| Compound | Space group | Theory | Remark | ω_max(Γ) [1/cm] |
|---|---|---|---|---|
| Hg3ZnSe2Te2 | Pmm2 | DFT (r2SCAN) | without LO-TO splitting | 179 |
| manganese rhodium cobalt silicide (MnRhCoSi) | F-43m | MACE-MPA-0 (machine-learned potential) | without LO-TO splitting | 291 |
| strontium hafnium oxide (SrHfO3) | R-3c | DFT (PBEsol) | doubtful; without LO-TO splitting | 812 |
| Sn3Ge2Si7 | Cm | PET-OMat-S (machine-learned potential) | without LO-TO splitting | 454 |